Computed values

* BaSrNb4O12 (P4/mmm), (100) surface, ending in half a plane of O over BaNb2O2, from the bulk band edges: HSE06 EA 4.62 eV
* PtNi2S6 (C2/m, no. 12): HSE06 calculated bandgap in the monolayer limit 1.40 eV
* orthorhombic perovskite scandium orthoaluminate, Al on the Sc site: r²SCAN with HSE06 band edges (remark: further charges may be stable) zero-phonon energy for electron capture at a centre of charge +1 5.86 eV, Franck-Condon shift dFC for capture of an electron by a center of charge +1 1.56 eV, avg. phonon energy (e⁻ capture at q = +1) 65 meV, lower bound to the Huang-Rhys S factor for electron capture at a centre in charge state +1 24.1, classical electron capture barrier ΔEb (initial charge +1) 2.97 eV, luminescence peak if a centre of charge +1 captures an electron radiatively 4.30 eV
* TiZr3N4 (R-3m, no. 166), neutral vacancy on the Zr sublattice, 3a site (0, 0, 0), Zr-rich conditions: r2SCAN formation energy 2.42 eV
* 2H-TaS2 (P63/mmc), dilute Sb solute: r²SCAN+rVV10 (remark: it replaces Ta; with a chemical potential of -3.16 eV for the replaced atom) solution energy referenced to the solute's elemental chemical potential 1.04 eV
* GaCuLa2Se5 (Cmc2_1, no. 36), H at an interstitial site: HSE06 ε(+/−) − Ev 1.26 eV, Ec − ε(+/−) 0.14 eV
* YScO3 (Pnma), F on O's site, site 4c at 0.44 0.25 0.63: r²SCAN with HSE06 band edges (remark: further charges may be stable) ε(+/0) − Ev 5.60 eV, Ec − ε(+/0) 0.73 eV
* Sn3GeO8 (Immm, no. 71), interchange of one Ge atom and one Sn atom, charge: 0: r2SCAN swap energy ΔE_swap for two nearby atoms -0.19 eV
* strontium monosulfide (SrS) (Pm-3m, no. 221), (111) surface, terminated by half a plane of S over Sr, from the bulk band edges: HSE06 IP 4.82 eV
* Cs3B6H12Se4Br (P6_3mc, no. 186), Ba dopant on a Cs site: r²SCAN with HSE06 band edges zero-phonon line energy E_ZPL for capture of a hole by the defect with charge -1 4.12 eV, reorganization energy for hole capture by the q = -1 defect 0.67 eV, average vibrational quantum for hole capture by a center of charge -1 97 meV, classical NMP hole-capture barrier (initial charge state -1) 4.40 eV, emission peak energy for radiative hole capture in charge state -1 3.45 eV, 300 K emission peak width (FWHM) for capture of a VBM hole by the -1 charge state 0.62 eV
* (101) Ca4P2O surface (I4/mmm, no. 139), terminated by CaO over Ca, from the bulk band edges: HSE06 IP 2.83 eV
* pyrite-type tin(IV) oxide, Sb dopant on a Sn site: HSE06 ε(+/0) − Ev 2.57 eV, Ec − ε(+/0) 0.00 eV; vs measured: SnO2 (P42/mnm): defect level below the conduction band 35 meV (for Sb, donor)